First-principles data

r2SCAN meta-GGA gives Y4Co7Sn6 (Im-3m) a mean atomic volume of 19 A^3/atom.

HSE06 hybrid DFT predicts that strontium lithium nitridoaluminate (P-1, #2) has a calculated lowest direct bandgap of 4.39 eV and a calculated E_g (with SOC) of 4.09 eV. Measurements on it find an optical gap of 4.7 eV.

HSE06 hybrid DFT predicts that C₉H₁₆Cl₂NO₈Pr (P-1, #2) (remark: 4f levels left out) has a calculated band gap of 4.4 eV.

r2SCAN meta-GGA predicts that the calcium palladium ruthenium oxide Ca₂PdRuO₆ (C2/m, #12) has an average spin moment m_s per Pd site including the moments it induces of 0.24 Bohr magnetons and an average spin moment m_s per Ru site including the moments it induces of 2.24 Bohr magnetons.